Calculated properties

| formula | space group | method | result |
|---|---|---|---|
| MgFe2PaO6 | R3, no. 146 | r2SCAN+U shifted to the HSE06 gap | refractive index at long wavelengths 2.14; electronic permittivity 4.60; refractive index at 589 nm 2.24; birefringence at long wavelengths 0.019; birefringence at 589 nm 0.012; onset of direct absorption at 1 per μm 3.09 eV |
| Na2CuNbS4 | P-42m | r2SCAN+rVV10 | nearest neighbours (Nb–S) 2.30 Å; nearest neighbours (Cu–S) 2.32 Å; nearest neighbours (Na–S) 2.82 Å |